formula; space group; theory; ΔH_f [eV atom⁻¹]
NaCuO; I4/mmm, No. 139; r2SCAN+U; -1.16